Simulation summary

amorphous HfO₂ surface with an OH density of 6.7 nm⁻², reaction O-H* + SiH3Cl → O-SiH3* + HCl, 1.19 nm² cell / ωB97M-V//r2SCAN+rVV10 (remark: not checked against measurements; one patch of a glass that a learned potential made; other bonds change too) / ΔEr for forming the adsorbed products from the non-interacting reactants: -0.42 eV / net reaction energy with reactants and products at infinite separation: -0.16 eV / product desorption energy: 0.26 eV
amorphous SiO₂ surface with an OH density of 4.1 nm⁻², reaction O-H* + Ru(EtCp)2 → O-Ru(EtCp)* + EtCpH (Ru(EtCp)2 = bis(ethylcyclopentadienyl)ruthenium) at a full inhibitor layer of trimethoxy(phenyl)silane (bound by SiPh(OMe)3 + H* → SiC8H11O2* + CH4O; 2.1 per nm²), less one molecule per cell,, 1.45 nm² cell, gas at 10 Pa / transition-state theory on optB88-vdW//r2SCAN+rVV10 (remark: not checked against measurements; one patch of a glass that a learned potential made; the product can fall back, so it assumes a further step that takes 1 s; the reference layer relaxed to a lower form; the slab has a lower form; with estimated vibrations) / log10 of the net rate per site in s⁻¹ at 250 °C, for this reaction in the absence of competing ones: -12.7 / log10 of the net rate per site in s⁻¹ at 350 °C, for this reaction in the absence of competing ones: -10.1
pristine W(110), pentakis(dimethylamido)tantalum adsorbed on a full inhibitor layer of butanethiol (bound by BuSH → C4H9S* + ½ H2; 6.1 per nm²), 1.48 nm² cell, gas at 10 Pa / transition-state theory on r2SCAN+rVV10 (remark: not checked against measurements; with estimated vibrations) / base-10 logarithm of the equilibrium fractional coverage of the intact adsorbate at 250 °C, without reactions: -11.4
bare TiN(100), Mo(CO)6 adsorbed on a full inhibitor layer of butanal (bound by butanal → C4H7O* + ½ H2; 5.6 per nm²), less one molecule per cell,, 1.78 nm² cell / rev-vdW-DF2//r2SCAN+rVV10 (remark: not checked against measurements) / ΔE_ads for the molecularly adsorbed state (negative = stable): -0.34 eV
pristine Cu(110), MoO2Cl2 adsorbed on a full inhibitor layer of (dimethylamino)trimethylsilane (bound by SiMe3(NMe2) → SiC5H14N* + ½ H2; 1.9 per nm²), less one molecule per cell,, 1.08 nm² cell / transition-state theory on r2SCAN+rVV10 (remark: not checked against measurements; with estimated vibrations) / kB T² d ln k_des/dT for molecular desorption at 400 °C: 2.65 eV / log10 of the attempt frequency for molecular desorption in s⁻¹ at 400 °C: 17.2 / log10(k_des/s⁻¹) for molecular desorption at 250 °C: -8.4 / log10(k_des/s⁻¹) for molecular desorption at 400 °C: -2.7 / log10(k_des/s⁻¹) for molecular desorption at 550 °C: 0.9
pristine Ru(0001), reaction Ru(tmm)(CO)3 → Ru(tmm)(CO)3* (between the inhibitors; Ru(tmm)(CO)3 = tricarbonyl(trimethylenemethane)ruthenium) at a full inhibitor layer of (dimethylamino)dimethyl(octyl)silane (bound by SiMe2(nOct)(NMe2) → SiC12H28N* + ½ H2; 1.9 per nm²), 1.57 nm² cell, gas at 10 Pa / transition-state theory on rev-vdW-DF2//r2SCAN+rVV10 (remark: not checked against measurements; from a constrained structure, not a true saddle; the top may be a constrained point on the way into the layer; with estimated vibrations) / log10 of the net rate per site in s⁻¹ at 150 °C, for this reaction in the absence of competing ones: 0.0 / log10 of the net rate per site in s⁻¹ at 250 °C, for this reaction in the absence of competing ones: -0.3 / log10 of the net rate per site in s⁻¹ at 350 °C, for this reaction in the absence of competing ones: -0.5